Crystal & Symmetry & Theory & Largest long-lived d-shell local moment in the paramagnetic state [μ_B] & Maximum equal-time d-shell moment [μ_B] \\
\hline
MnOs6Ga6 & Immm & PBEsol+DMFT & 3.950 & 4.025 \\